Simulation summary

formula & case & method & remark & result \\
\hline
α-cristobalite SiO2(101) with 4.9 single silanols per nm² & C atom (in C6H20InN3; bonded to 3 H and N; 1.5 Å above the adsorbate-free surface's top heavy atom; one of 5 alike) of reacted In(NMe2)3 (turned into C6H20InN3 (with H2 from the slab, on O)), coverage 0.61 per nm² & r²SCAN+rVV10 & other products may be lower & r(C-H) 1.09 angstrom; r(C-N) 1.47 angstrom \\
clean Mo(110) & C atom (in C6H6N; bonded to H and 2 C, and to Mo of the surface; C-C 1.43 to 1.45 Å, C-surface Mo 2.39 Å) of the adsorbed product of the step aniline → NHPh* + H* (aniline dissociates at a bond to H), coverage 0.89 per nm² & r²SCAN+rVV10 & the product may have lower forms & r(C-H) 1.10 angstrom; Δz above the uppermost heavy atom of the adsorbate-free surface 2.1 angstrom \\
Ru(0001) with 1 ML of H in fcc sites & C atom (bonded to H, C and N; one of 2 alike) of intact adsorbed 1,3-dimethylimidazol-2-ylidene, coverage 0.99 per nm² & r²SCAN+rVV10 & at best metastable, as a reacted form is lower & r(C-H) 1.07 angstrom; C–C bond length 1.34 angstrom; r(C-N) 1.38 angstrom; Δz above the uppermost heavy atom of the adsorbate-free surface 4.9 angstrom \\
adsorbate-free β-Si₃N₄(0001) & C atom (bonded to 3 H, and to Si of the surface) of intact adsorbed InMe3, coverage 0.67 per nm² & r²SCAN+rVV10 & the surface is metastable, as it has a lower form; partly dissociated, with a bond stretched by over 18%; at best metastable, as a reacted form is lower & r(C-H) 1.09 angstrom; C(adsorbate)-Si(surface) bond distance 1.87 angstrom; Δz above the uppermost heavy atom of the adsorbate-free surface 1.5 angstrom \\
clean Ir(111) & C atom (in CH3Zn; bonded to 3 H and Zn) of reacted ZnMe2 (split into CH3Zn (on Ir) and CH3 (on Ir)), coverage 0.98 per nm² & r²SCAN+rVV10 & other products may be lower & r(C-H) 1.09 angstrom; r(C-Zn) 1.93 angstrom; Δz above the uppermost heavy atom of the adsorbate-free surface 4.0 angstrom \\
bare TiSi₂ (001) substrate (C54 phase) & C atom (bonded to H, C and S, and to Si of the surface; one of 2 alike) of intact adsorbed thiophene, coverage 0.64 per nm² & r²SCAN+rVV10 & the thin slab distorts; the surface is metastable, as it has a lower form & r(C-H) 1.09 angstrom; C–C bond length 1.49 angstrom; r(C-S) 1.84 angstrom; C(adsorbate)-Si(surface) bond distance 1.95 angstrom; Δz above the uppermost heavy atom of the adsorbate-free surface 2.1 angstrom \\
bare Si(100), with buckled dimers (p(2×2)) & C atom (in C3H8N; bonded to 2 H, N and C) of the adsorbed product of the step Hf(NEtMe)4 → Hf(NEtMe)3* + NEtMe*, coverage 0.85 per nm² & r²SCAN+rVV10 & the product may have lower forms & r(C-H) 1.10 angstrom; r(C-N) 1.45 angstrom; C–C bond length 1.52 angstrom; Δz above the uppermost heavy atom of the adsorbate-free surface 1.5 angstrom \\
hydroxylated monoclinic HfO2(-111), with 2.3 terminal OH and 2.3 bridging OH per nm² & C atom (in C3H8HfN; bonded to 2 H, N and C) of the adsorbed product of the step O-H* + (O)2Hf(NEtMe)2* → (O)3Hf(NEtMe)* + HNEtMe (earlier: Hf(NEtMe)4 binds at O-H and loses NEtMe as HNEtMe, then the grafted group loses NEtMe as HNEtMe to another O-H), coverage 0.76 per nm² & r²SCAN+rVV10 & the product may have lower forms & r(C-H) 1.10 angstrom; r(C-N) 1.45 angstrom; C–C bond length 1.52 angstrom; Δz above the uppermost heavy atom of the adsorbate-free surface 3.1 angstrom \\
amorphous Al₂O₃ surface with OH at an areal density of 7.2 nm⁻² & C atom (bonded to 3 H and N; one of 4 alike) of intact adsorbed SiMe2(NMe2)2, coverage 0.90 per nm² & r²SCAN+rVV10 & one small patch, and a learned potential made the glass; the surface is metastable, as it has a lower form & r(C-H) 1.09 angstrom; r(C-N) 1.50 angstrom; Δz above the uppermost heavy atom of the adsorbate-free surface 0.7 angstrom \\
hydroxylated wurtzite ZnO(0001) surface with 5.6 OH per nm² in bridge sites & C atom (bonded to 2 H, O and C) of intact adsorbed EtOH, coverage 0.92 per nm² & r²SCAN+rVV10 & the slab has an unscreened polarization field; at best metastable, as a reacted form is lower; a bond of the surface opens & r(C-H) 1.10 angstrom; r(C-O) 1.43 angstrom; C–C bond length 1.51 angstrom; Δz above the uppermost heavy atom of the adsorbate-free surface 1.5 angstrom \\
clean W(110) & C atom (bonded to H, 2 C and Hf; one of 5 alike) of intact adsorbed HfCp(NMe2)3, coverage 0.88 per nm² & r²SCAN+rVV10 & - & r(C-H) 1.08 angstrom; smallest bond length d(C–C) 1.41 angstrom; largest bond length d(C–C) 1.42 angstrom; r(C-Hf) 2.62 angstrom; Δz above the uppermost heavy atom of the adsorbate-free surface 5.2 angstrom \\